Calculated properties

At the r²SCAN+D3(BJ) level, Li2ZrGeN2O2 (space group Pmm2) (remark: doubtful: the cell and its end members may not have kept one structure) shows an alloy formation enthalpy from the Pmmn parent compounds LiGeNO and LiZrNO of 123.8 meV per atom.